clean W(110) surface, reaction Hf(NMe2)4 → Hf(NMe2)3* + NMe2* (Hf(NMe2)4 = tetrakis(dimethylamido)hafnium) at a full inhibitor layer of hexamethyldisilazane (bound by SiMe3(NHSiMe3) → Si2C6H18N* + ½ H2; 2.0 per nm²), 1.48 nm² supercell, gas pressure 10 Pa | transition-state theory on rev-vdW-DF2//r2SCAN+rVV10 (remark: not checked against measurements; from a constrained structure, not a true saddle; the final products' energy is unknown; the inhibitors move aside, over an unknown barrier; with estimated vibrations) | log10 of the net rate per site in s⁻¹, ignoring competing reactions (150 °C): -43.9 | log10 of the net rate per site in s⁻¹, ignoring competing reactions (250 °C): -36.9 | log10 of the net rate per site in s⁻¹, ignoring competing reactions (350 °C): -32.1
missing oxygen atom in a low-density amorphous InGaZnO4 network of 5.53 g/cm³, structure 1, 168 atoms per cell | DD-PBE0 + transition-state theory with r2SCAN prefactors (remark: a learned potential made the glass; not checked against measurements) | log10 of the defect's diffusivity in cm²/s (charge +2, at 100 °C): -21.4 | log10 of the defect's diffusivity in cm²/s (charge +2, at 200 °C): -17.2 | log10 of the defect's diffusivity in cm²/s (charge +2, at 300 °C): -14.5 | log10 of the defect's diffusivity in cm²/s (charge +2, at 400 °C): -12.6
rutile TiO2 in P42/mnm, Ga on Ti's site, charge 0, spin 1/2, about C1 symmetry, nucleus: Ti with 6 O at 1.81 to 2.14 Å, 2.14 Å from the atom with the most spin | HSE06 hybrid DFT | isotropic ⁴⁷Ti hyperfine coupling a: 2.91 MHz | axial ⁴⁷Ti hyperfine coupling b (A∥ = a + 2b): -0.18 MHz | quadrupole coupling eQVzz/h of ⁴⁷Ti: -20.5 MHz | field-gradient asymmetry η: 0.77 | net spin on the atom (in its Voronoi cell): -0.016 electrons | net s spin on the atom (in its PAW sphere): -0.001 electrons
Mo-for-Ta substitution in amorphous Ta4N5, averaged over the different sites | RPBE on r2SCAN geometries (remark: not checked against measurements; a learned potential made the glass) | substitution energy (against bulk Mo and bulk Ta): 1.24 eV
a-In–Ga–Zn–O with cation ratio In:Ga:Zn = 1:3:2, O atom (bonded to 1 In and 2 Ga at 1.86 to 2.13 Å), quenched, defect-free, sample ID 3 | r2SCAN with semicore states (remark: such values missed their lab check; a learned potential made the glass) | quadrupole coupling C_Q of ¹⁷O: 3.56 MHz
SiO2 on polar-face Al0.25Ga0.75N, model's 16 N atoms bonded to two Al and two Ga in the Al0.25Ga0.75N in a stack | PBEsol on HSE06 geometries (remark: atoms' shifts narrowly missed their lab check; one small model of the interface) | mean initial-state N 1s binding-energy shift (relative to the mean line inside the Al0.25Ga0.75N): -0.16 eV | lowest initial-state N 1s binding-energy shift (relative to the mean line inside the Al0.25Ga0.75N): -0.69 eV | highest initial-state N 1s binding-energy shift (relative to the mean line inside the Al0.25Ga0.75N): 0.12 eV
Mo/N-terminated β-Mo2N(001) with adsorbed Mo(NH)F4 | RPBE//rev-vdW-DF2 (remark: the same calculation in rev-vdW-DF2 missed its lab check) | formation energy (against Mo(s), HF(g), NH3(g) and H2(g)): -4.12 eV
PdCaSi in P21/c, r²SCAN geometry, b < a < c setting | HSE06 + Boltzmann transport with a constant mean free path (remark: the same calculation in r2SCAN missed its lab check; a component's sign depends on the scattering that is assumed) | ordinary weak-field Hall coefficient at 295 K (negative if electron-like) (averaged over directions): 1.03 ×10⁻¹⁰ m³/C
Zr substituting for one Mo atom at a depth of 4.4 Å in Mo(110) | rev-vdW-DF2 (remark: this method missed its lab check on pure metals) | substitution energy (Zr taken from solid Zr, Mo returned to solid Mo): -0.25 eV
layered hexagonal Ga0.75Sc0.25N doped with 12.5 cat% Gd, held flat, fully relaxed Ga30Sc12Gd6N48 supercell, one special quasi-random structure | r2SCAN+rVV10 | effective coordination number of Ga: 3.7 | mean bond length of Ga: 1.992 Å | effective coordination number of Gd: 4.7 | mean bond length of Gd: 2.277 Å | effective coordination number of Sc: 4.6 | mean bond length of Sc: 2.135 Å
amorphous Si3N4 with 4.3 NH2 and 4.3 NH per nm², reaction N-H* + HfCp(NMe2)3 → N-Hf(C5H5)(NMe2)2* + HNMe2 (HfCp(NMe2)3 = (cyclopentadienyl)tris(dimethylamido)hafnium) at a full inhibitor layer of butanal (bound by butanal → C4H8O*; 0.9 per nm²), 1.16 nm² cell, gas at 10 Pa | transition-state theory on ωB97M-V//r2SCAN+rVV10 (remark: not checked against measurements; its edge-sharing tetrahedra may be unusually reactive; one patch of a glass that a learned potential made; the slab has a lower form; with estimated vibrations) | Arrhenius activation energy of the reaction from the adsorbed state (250 °C): 0.81 eV | log10 of the rate constant of the reaction from the adsorbed state in s⁻¹ (250 °C): 3.3 | log10 of the reverse rate constant in s⁻¹ (250 °C): 7.3 | log10 of the reaction probability per collision (250 °C): -3.7
gas-phase reaction MoF2Cl3 → MoFCl3 + F | a collision-limit estimate on r2SCAN-D4//PBE0-D3(BJ) (remark: not checked against measurements) | log10 of an upper bound on the high-pressure rate constant in s⁻¹ (200 °C): -23.4 | log10 of an upper bound on the high-pressure rate constant in s⁻¹ (300 °C): -16.3 | log10 of an upper bound on the high-pressure rate constant in s⁻¹ (400 °C): -11.4
AlIr in Pm-3m, freestanding 0.43-nm-thick (111)-oriented thin film, 5 atomic planes, both outermost planes Al, [1-21] transport at 300 K | PBEsol + non-self-consistent spin-orbit coupling on rescaled r2SCAN geometries (remark: not checked against measurements; very sensitive to the Fermi level) | ballistic conductance per width: 4.08 G₀/nm | ballistic conductance per cross-sectional area: 0.733 ×10¹⁵ S/m² | ratio to the bulk's ballistic conductance per area: 2.36 | ratio to the bulk's conductivity (at the same constant relaxation time): 1.46
gas-phase dissociation MoCpH(CO)3 → MoCp(CO)3 + H | PBE0-D3(BJ)//ωB97X-D3(BJ) (remark: not checked against measurements) | bond dissociation energy at 0 K: 2.77 eV
SnCu3 in P63/mmc | LAK (remark: not checked against measurements) | product ρλ of resistivity and mean free path (constant mean free path, along a): 9.81 ×10⁻¹⁶ Ω m² | product ρλ of resistivity and mean free path (constant mean free path, along c): 9.86 ×10⁻¹⁶ Ω m² | product ρλ of resistivity and mean free path (constant mean free path, averaged over directions): 9.82 ×10⁻¹⁶ Ω m²
CH3CCH(a) → CH2CCH(a) + H(a) on the Si-terminated (10-12) face of TaSi2 | harmonic transition-state theory on rev-vdW-DF2 (remark: this method missed its lab check on barriers; the surface itself rearranges) | log10 of the backward rate constant in s⁻¹ (300 °C, per site at unit coverages): 8.7